DFT results

At the r2SCAN-D4/SMD//B3LYP-D4 with no outer waters level, the aqueous equilibrium [MoO3(OH)]⁻ + C6H8O7 ⇌ [MoO2(C6H6O7)(OH)]⁻ + H2O (ligand, in any protonation state: citrate) (remark: not checked against measurements, and ωB97M-V/SMD's mean absolute error on binding constants is 8.1 log units) shows a decadic logarithm of Keq at 25 °C of 7.8.